[SCAN] CoPd (Pm3̄m, No. 221): density of states within about 0.2 eV of the Fermi level = 0.727 states/eV per atom, mean Fermi velocity = 4.304 10⁵ m/s, spin polarisation near the Fermi level = -77.84 %, largest spin moment on one atom = 2.119 μB [lab value: CoPd (phase not stated): ordered moment 2 μB (for Co, neutron diffraction)]
[SCAN] InBN2 (P-6m2): density of states within about 0.2 eV of the Fermi level = 0.100 states/eV per atom
[WC] CoPtPdNi (Cmmm, No. 65), uniaxial ε_[001] = +1.5%, ε_⊥ = 0: density of states within about 0.2 eV of the Fermi level = 1.256 states/eV per atom, spin polarisation near the Fermi level = -64.04 %, largest spin moment on one atom = 1.938 μB
[DFT (PBEsol)] SrAl₂Si₂ (P3̄m1, No. 164): density of states within about 0.2 eV of the Fermi level = 0.147 states/eV per atom